Sr2NiF8 (No. 12) was studied in r²SCAN+U, where its average Bader charge of Sr equals 1.74 e, its average Bader charge of Ni equals 1.92 e and its average Bader charge of F equals -0.68 e. Within DFT (r2SCAN), Rh2VAl (I4/mmm) is found to have an average Bader charge of Rh of -1.53 e, an average Bader charge of V of 1.20 e and an average Bader charge of Al of 1.86 e.